DFT results

* LaYAl$_2$ (P4/mmm): rMS-RPBEl (remark: doubtful) ⟨v$_F$⟩ 4.586 10⁵ m/s
* Hf$_2$InGa (P4/mmm): HISS (remark: doubtful) ⟨v$_F$⟩ 6.400 10⁵ m/s